compound  method  shortest distance across [Å]  interface dipole [eV]
Cs(110) (Im-3m)/B(11-20) (R-3m), fit 2  r2SCAN+rVV10  2.97  -1.88
VN(100) (Fm-3m)/LiF(100) (Fm-3m)  r2SCAN+rVV10  2.10  1.70
TiN(100) (Fm-3m)/Rb2Te(111) (Fm-3m), fit 2  r2SCAN+rVV10  3.01  1.50
W5Si3(100) (I4/mcm)/AlN(10-10) (P63mc)  r2SCAN+rVV10  1.93  0.598